Computed values

| crystal | functional | result |
|---|---|---|
| GaAs/In0.0625Al0.1875Ga0.75As heterojunction grown on GaAs(001) | HSE06 with spin–orbit coupling | conduction band discontinuity ΔE_c (positive if higher in In0.0625Al0.1875Ga0.75As) 0.075 eV; valence band discontinuity ΔE_v (positive if higher in GaAs) 0.077 eV; calculated band gap of GaAs 1.304 eV; calculated band gap of In0.0625Al0.1875Ga0.75As 1.456 eV |
| β-Al0.5In0.25Ga1.25O3/β-(Al0.375Ga0.625)2O3 heterojunction grown on β-Al0.5In0.25Ga1.25O3(001) | a dielectric-dependent hybrid with spin–orbit coupling | conduction band discontinuity ΔE_c (positive if higher in β-(Al0.375Ga0.625)2O3) 0.418 eV; calculated band gap of β-Al0.5In0.25Ga1.25O3 5.105 eV; calculated band gap of β-(Al0.375Ga0.625)2O3 5.611 eV |